When rhombohedral HfNi3(10-11) surface in R-3m, No. 166 (top layer half a plane of Ni, then 2 Ni and Ni) is calculated with DFT (r2SCAN), the work function φ is 4.59 eV. When L21 ScNi2Al(100) surface (top layer ScAl, then 2 Ni) is calculated with DFT (r2SCAN), the work function φ is 3.57 eV. We ran DFT (r2SCAN) on tetragonal SrAu2Ga2(112) surface in P4/nmm, No. 129 (top layer AuGa, then Sr2Au2Ga2) and found that its work function φ is 3.60 eV. We ran DFT (r2SCAN) on orthorhombic ScGe2(021) surface in Cmcm, No. 63 (top layer Ge, then Ge and Sc) and found that its work function φ is 4.70 eV.